Calculated properties

Q: What does r2SCAN give for an O atom (bonded to 3 In at 2.11 to 2.13 Å) in amorphous phase of InGaZnO4 (270 K/ps quench) (defect-free, quenched sample 5) (remark: such values missed their lab check; a learned potential made the glass)?
A: The oxygen-17 quadrupolar coupling C_Q is 5.71 MHz and the electric-field-gradient (EFG) asymmetry η is 0.10.